| Crystal | Symmetry | System | Method | Remark | Result |
|---|---|---|---|---|---|
| 4H-silicon carbide | P63mc | Mg substitutional on Si, 4H polytype, charge +1, C3v symmetry, atom: the defect's Mg, with 4 C as neighbours | r2SCAN meta-GGA | - | single-atom (Einstein) wavenumber (stiffest axis, with all other atoms held) 348 cm-1; single-atom (Einstein) wavenumber (middle axis, with all other atoms held) 344 cm-1; single-atom (Einstein) wavenumber (softest axis, with all other atoms held) 305 cm-1 |
| SiH2I adsorbed on Si-terminated IrSi(011) (axes b < a < c) precovered with 2.5 CH2CHCH2 per nm² | - | supercell area of 1.57 nm² | rev-vdW-DF2 | - | net Bader charge on the adsorbate 0.46 e; work function change on adsorption 0.13 eV; highest harmonic wavenumber of the adsorbate 2107 cm-1 |
| F-modified TiN(100) (1.4 F nm⁻² added to the bare surface) | - | recoil ejection of TiF from the surface, T = 0 K, supercell area 0.71 nm², outward normal recoil of the whole TiF species, with its Ti atom 1.83 Å deeper than the topmost atom and 5 Ti–N bonds to the surface | r²SCAN molecular dynamics | not checked against measurements; the threshold for a recoil of one of its atoms alone could be quite different | threshold recoil energy 8.53 eV; ratio of the threshold recoil energy to the frozen-atom removal energy 1.03 |
| wurtzite AlN(0001) capacitor with shorted TiC(110) electrodes | - | film with 8 cation planes, rocksalt TiC coherently strained to it, no domain walls | r²SCAN+rVV10 | not checked against measurements; an electrode reconstructed; an interface reacted | out-of-plane zero-field polarization of the structure in the film's middle (counted from the layered hexagonal structure) 133.9 μC/cm²; electric displacement field in the film's middle 132.9 μC/cm²; out-of-plane strain in the film's middle (relative to the bulk at the same in-plane lattice) -0.1 % |
| ZrCp(NMe2)3 adsorbed on Si0.5Ge0.5(100), with OH on each dimer's Si and H on its Ge, on alternate sides of the row | - | intact molecule, surface coverage 0.82 nm^-2 | r²SCAN+rVV10 | one random arrangement of the alloy; at best metastable, as a reacted form is lower in r2SCAN+rVV10 | deformation energy of the surface 2.25 eV; deformation energy of the adsorbate 1.23 eV; interaction energy of the deformed adsorbate and surface -4.53 eV; nonlocal dispersion term of the adsorption energy -0.84 eV |
| amorphous InGaZnO4 generated with a cooling rate of 270 K/ps | - | O atom (bonded to 3 In and 1 Ga; 3.49 Å from the defect) at an O vacancy with one H 3.0 Å away (charge -1; as H on metal; the missing O was bonded to 1 In, 1 Ga and 1 Zn; the metals nearest to the vacant site are Zn at 1.6 Å, In at 2.0 Å, Ga at 2.5 Å, Zn at 3.1 Å and Zn at 3.5 Å) | HSE06 on r²SCAN geometries | such values missed their lab check; a learned potential made the glass; it may ionize in a larger cell; metals trap two of the electrons, and in HSE06 such forms are almost never as stable as charge +1; includes a lasting rearrangement of the glass | quadrupole coupling C_Q of ¹⁷O 3.56 MHz |
| non-crystalline Ga-Zn oxide of metal composition Ga:Zn = 5:1 | - | Ga atom (bonded to 4 O; 2.71 Å from the defect) at an O vacancy holding two H (charge 0; as two H on metals; the missing O was bonded to 3 Ga; nearest metals Ga at 1.7 Å, Ga at 1.9 Å, Ga at 2.1 Å, Zn at 2.9 Å and Ga at 3.0 Å) | HSE06 on r²SCAN geometries | such values missed their lab check; a learned potential made the glass | quadrupole coupling C_Q of ⁷¹Ga -9.1 MHz |
| O diffusion along the Σ9 (221)[1-10] STGB in fcc Ag | - | - | DFT (PBEsol) | the same calculation in r2SCAN missed its lab check | migration barrier of the interstitial O (along [1-10]) 0.18 eV; migration barrier of the interstitial O (along [11-4]) 1.13 eV |
| hydroxylated α-Al2O3 (0001) facet with bridge-bonded OH at a surface concentration of 15.3/nm² | - | O atom (in C4H10AlO4; bonded to O and Al) of the adsorbed product of the step O-AlMe(OiPr)* + O3 → O-Al(OiPr)(OOOMe)* (earlier: AlMe2(OiPr) monomer binds at O-H and loses Me as CH4), adsorption density 0.73 nm⁻² | HSE06 ΔSCF on r²SCAN+rVV10 geometries | its lab check passed, but had no case like this; the product may have lower forms | core-level O 1s binding energy (from the vacuum level of the adsorbate-free surface, calibrated to one measured line) 536.34 eV; core-level O 1s binding-energy shift (relative to the substrate's own line) 2.19 eV |
| SiH3CH3* → CH3* + SiH3* on C54-TiSi2(111) (Si-terminated) with 8.8 Br/nm² preadsorbed | - | supercell area of 1.36 nm² | optB88-vdW//rev-vdW-DF2 | the same calculation in rev-vdW-DF2 missed its lab check on clean surfaces' barriers; the layer has a lower arrangement that the search missed; the surface itself rearranges; the search may have missed a lower arrangement of the layer; may include a further rebuilding of the surface; the layer is metastable; only an estimate, as no saddle converged | energy of the transition state relative to the gas-phase reactant 2.03 eV |
| hafnia | Pca21 | Lu substitutional on Hf, charge +1, spin 1, about C1 symmetry, nucleus: O with 3 Hf at 2.13 to 2.27 Å and 1 O at 2.35 Å, 4.41 Å from the atom with the most spin | DD-PBE0 on HSE06 geometries | a lower, rearranged state exists; the electron may be partly the host's own | isotropic ¹⁷O hyperfine coupling a -24.4 MHz; axial ¹⁷O hyperfine coupling b (A∥ = a + 2b) -42.0 MHz; quadrupole coupling eQVzz/h of ¹⁷O -8.05 MHz; net spin on the atom (in its Voronoi cell) 0.536 electrons |
| a-In–Ga–Zn–O with cation ratio In:Ga:Zn = 1:3:6 | - | O atom (bonded to 2 Ga and 1 Zn; 3.03 Å from the defect) at an O vacancy holding one H (charge +1; as H on metal; the missing O was bonded to 4 Zn; nearest metals Zn at 2.0 Å, Zn at 2.0 Å, Zn at 2.9 Å, Zn at 2.9 Å and Zn at 3.3 Å) | r2SCAN meta-GGA | not checked against measurements; a learned potential made the glass; without the cell's charged background, about 0.2 eV higher per unit of positive charge; with the core hole its sign may differ | initial-state O 1s binding-energy shift (relative to its element's mean in the defect-free film) 0.67 eV; initial-state O 1s binding-energy shift (relative to the same atom without the defect) 0.22 eV |
| N interstitial at the coincidence-site interface between θ-CuAl2(001) (Al-terminated) and WC-type TaN(0001) (Ta-terminated) | - | Γ = 1/1.08 atoms/nm², 3:15 interface supercell, twisted by 15°, TaN lattice strained 0.1% and -3.7% | r2SCAN meta-GGA | this method missed its lab check; an idealized interface, with no sites tried inside the TaN; the host has moments that may be an artifact; the conductor would break within itself first; the fracture surfaces are metastable | Rice-Wang change in the work of separation per solute atom (negative if embrittling) (solute on the CuAl2 fracture surface) 0.01 eV; change in the work of separation per area (solute on the CuAl2 fracture surface) 0.00 J/m² |
| gas-phase formation of W(CH3S)Cl5 and HCl from WCl6 and CH3SH by protonolysis | - | - | ωB97X-D3(BJ) (ωB97X-V for some structures) | - | activation entropy at 298 K and 1 bar (from separated reactants, singlet path) -160.7 J/(mol K); zero-point contribution to the activation enthalpy (from separated reactants, singlet path) -3.8 kJ/mol |
| amorphous SiO2 bearing 2.1 O-bound trimethylsilyl (TMS) groups and 2.1 OH per square nanometer | - | band of the rock of CH3 bonded to Si (the 3rd highest in wavenumber of 3 such; 4 modes per cell), 1.5 nm² surface cell | r²SCAN+rVV10 | such values missed their lab check in r2SCAN+rVV10; one small patch, and a learned potential made the glass | harmonic wavenumber of the band's lowest mode 664 cm-1; harmonic wavenumber of the band's highest mode 698 cm-1 |
| non-crystalline Ga2O3 | - | Ga atom (bonded to 4 O; to 5 O without the defect; 2.13 Å from the defect) at an O vacancy holding one H (charge +1; as H on metal; the missing O was bonded to 3 Ga; nearest metals Ga at 1.8 Å, Ga at 2.1 Å, Ga at 2.4 Å, Ga at 3.2 Å and Ga at 3.5 Å) | HSE06 on r²SCAN geometries | such values missed their lab check; a learned potential made the glass | quadrupole coupling C_Q of ⁷¹Ga 19.0 MHz |
| V_O in a-In-Zn-O (In:Zn = 5:1) | - | model 3 (174 atoms/cell) | HISS + transition-state theory with r²SCAN prefactors | a learned potential made the glass; not checked against measurements; corrected for the glass's own relaxation | log10 of the defect's diffusivity in cm²/s (charge +2, at 100 °C) -21.4; log10 of the defect's diffusivity in cm²/s (charge +2, at 200 °C) -17.0 |
| gaseous Rh(CO)(NO) | - | name: carbonyl(nitrosyl)rhodium | binary-encounter-Bethe (BEB) theory on G0W0 levels//ωB97X-D3(BJ) | not checked against measurements | peak total electron-impact ionization cross section 13.0 Å²; electron energy at the peak of the ionization cross section 84 eV |
| interstitial H close to the interfaces between SiO2 and both polar basal faces of 4H-SiC (model 3) | - | 4.7 Å into the 4H-SiC from interface 2, the C face, (000-1), of 4H-SiC against SiO2, bonded to 1 C at charge +1, bonded to 3 Si at charge -1 | HSE06 hybrid DFT | one site in one model | net spin moment (charge state -1) 0.00 μB; length of the H atom's shortest bond, to Si (charge state -1) 1.707 Å; intrinsic atomic orbital (IAO) charge of the H atom (charge state -1) -0.30 e |
| WSi2 | I4/mmm | dissolved Pd, rich limits set by the pure elements or spontaneous vacancies, ignoring other compounds | PBEsol on r²SCAN geometries | the same calculation in r2SCAN missed its lab check; may not be converged with the cell's size; this route is in doubt | equilibrium activation energy of diffusion by W vacancies, from its most stable site (W-rich) 10.17 eV; equilibrium activation energy of diffusion by Si vacancies, from its most stable site (W-rich) 2.42 eV; equilibrium activation energy of diffusion by W vacancies, from its most stable site (Si-rich) 8.21 eV; equilibrium activation energy of diffusion by Si vacancies, from its most stable site (Si-rich) 4.48 eV |
| zinc-blende GaSb | F-43m | Re on Ga's site | DD-RSH-CAM | an unsure finite-size correction; spin-orbit coupling matters here, and is left out; less sure for a partly filled d or f shell | transition level above valence band (0/-1) 0.83 eV; transition level below conduction band (0/-1) 0.18 eV |
| O at the Σ11 (113) symmetric tilt boundary about [1-10] in fcc Al | - | interstitially segregated, 2.52 solute atoms per square nanometre | LAK + Landauer transport | the same calculation in r2SCAN missed its lab check on pure metals' clean boundaries; may not be converged | specific resistance added to the clean boundary's 0.090 fΩ m²; specific resistance 0.451 fΩ m²; mean electron reflection probability 38.9 %; Landauer conductance per area 0.8627 ×10¹⁵ S/m² |
| bare (111) surface of cubic bixbyite In2O3 | - | S atom (bonded to H and C, and to In of the surface; donating an H bond to O) of intact adsorbed EtSH, adsorption density 0.56 nm⁻² | r²SCAN+rVV10 | at best metastable, as a reacted form is lower | bond length S-H 1.36 Å; bond length S-C 1.83 Å; bond length S-In (to the surface) 2.81 Å; hydrogen-bond length from H to its acceptor (donated to O) 2.18 Å; height above the adsorbate-free surface's top heavy atom 1.4 Å |
| amorphous In-Ga-Zn oxide (In:Ga:Zn = 3:2:1) | - | O atom (neighbours In at 2.18 Å (which has 5 O), In at 2.26 Å (6 O), In at 2.28 Å (6 O), In at 2.32 Å (5 O); 2.53 Å from the defect) at an O vacancy (charge +2; the missing O was bonded to 4 In; nearest metals In at 2.3 Å, In at 2.4 Å, In at 2.6 Å, In at 2.7 Å and Ga at 3.3 Å), 1 eV broadening, energy scale calibrated to ZnO's measured peak | LAK with a full core hole on r²SCAN geometries | not checked against measurements; a learned potential made the glass; the structure isn't a minimum in HSE06 | peak cross-section of the O K-edge absorption (1st of 4 peaks) 0.89 Mb; peak cross-section of the O K-edge absorption (2nd of 4 peaks) 0.55 Mb; peak cross-section of the O K-edge absorption (3rd of 4 peaks) 0.78 Mb; peak cross-section of the O K-edge absorption (4th of 4 peaks) 0.44 Mb |